First-principles data

## hexagonal Fe₃SnGe₂ (space group P6/mmm)
DFT-PBEsol results
density: 8.19 g/cm³
states at Fermi level: 0.87 per eV per atom

## monoclinic Hf₃Ti₃N₅ (space group C2/m)
DFT (r2SCAN) results
density: 9.77 g/cm³
energy above competing phases: 60 meV/atom
cohesive energy: 6.95 eV/atom
states at Fermi level: 0.48 per eV per atom

## orthorhombic CuAlSe₂ (space group Pmc2₁)
r²SCAN+rVV10 results
density: 4.83 g/cm³
energy above competing phases: 12 meV/atom
cohesive energy: 4.04 eV/atom
observed: CuAlSe2 (chalcopyrite, I-42d): density = 4.69 g/cm³ (298 K)

## trigonal Y₂Ni (space group P3m1)
DFT-PBEsol results
density: 5.59 g/cm³
energy above competing phases: 58 meV/atom
states at Fermi level: 1.61 per eV per atom

## rhombohedral La₄RuGaTe₂ (space group R3̄m)
DFT (r2SCAN) results
density: 6.44 g/cm³
energy above competing phases: 161 meV/atom
cohesive energy: 4.73 eV/atom
states at Fermi level: 0.32 per eV per atom

## tetragonal Cs₃YRu₄Si₂P₂ (space group P4/mmm)
r²SCAN+rVV10 results
density: 4.59 g/cm³
cohesive energy: 4.90 eV/atom

## WMoGaB2 (space group Pmmn)
DFT (r2SCAN) results
density: 11.13 g/cm³
energy above competing phases: 32 meV/atom
cohesive energy: 6.11 eV/atom
states at Fermi level: 0.21 per eV per atom

## Cs2Nb3F9 (space group C2/m)
r²SCAN+rVV10 results
density: 4.54 g/cm³
energy above competing phases: -5 meV/atom
cohesive energy: 5.19 eV/atom

## monoclinic NiCo₄Te₁₀ (space group C2/m)
DFT (r2SCAN) results
density: 7.69 g/cm³
cohesive energy: 3.23 eV/atom
states at Fermi level: 0.464 per eV per atom

## orthorhombic Ba₃Sr₄Ge₁₃ (space group Cmcm)
DFT (r2SCAN) results
density: 5.24 g/cm³
cohesive energy: 3.74 eV/atom
states at Fermi level: 0.396 per eV per atom

## tetragonal LaCu₂Si₂ (space group I4/mmm)
DFT (r2SCAN) results
density: 6.28 g/cm³
energy above competing phases: -60 meV/atom
cohesive energy: 4.83 eV/atom
states at Fermi level: 0.28 per eV per atom

## monoclinic CuReO₄ (space group P2₁/c)
r²SCAN+U results
density: 7.27 g/cm³
energy above competing phases: 35 meV/atom
observed: CuReO4 (phase not stated): density = 5.7 g/cm³